gas-phase dissociative electron attachment e⁻ + PH2(NEt2) → PH2 + NEt2⁻ / PBE0-D3(BJ)//ωB97X-D3(BJ) (remark: not checked against measurements) / thermochemical threshold Eth(0 K) 2.03 eV
H⁺ fragment ion production via e⁻ + CHFI → CFI + H⁺ + 2e⁻ in the gas phase / CCSD(T)//ωB97X-D3(BJ) (remark: not checked against measurements) / thermochemical threshold Eth(0 K) 16.90 eV
Al(SH)⁺ + SH + 2e⁻ channel in electron ionization of gas-phase Al(SH)₂ / ωB97M-V//ωB97X-D3(BJ) (remark: not checked against measurements) / thermochemical threshold Eth(0 K) 10.69 eV
the gas-phase dissociative electron attachment e⁻ + AsH2(NH2) → AsH2⁻ + NH2 / ωB97M-V//ωB97X-D3(BJ) (remark: not checked against measurements) / thermochemical threshold Eth(0 K) 1.50 eV